DFT results

PBEsol predicts that copper manganese sulfide (CuMnS$_{2}$) [R$\bar{3}$m] has a density of states within about 0.4 eV of the Fermi energy of 0.412 states/eV per atom and a maximum atom-resolved spin moment of 1.980 μB.
revPBE gives TaZrSi$_{2}$O$_{8}$ [Amm2] (pressure: 1.5 GPa) (remark: doubtful) a density of states within about 0.4 eV of the Fermi energy of 0.288 states/eV per atom.
PBE predicts that ruthenium platinum nickel germanide (Ru$_{3}$PtNi$_{3}$Ge$_{4}$) [P3m1] ((0001) plane strained biaxially by -2.25%, remaining dimensions unchanged) has a density of states within about 0.4 eV of the Fermi energy of 0.670 states/eV per atom.
PBEsol predicts that WSn3S7Se [P3m1] has a density of states within about 0.4 eV of the Fermi energy of 0.205 states/eV per atom.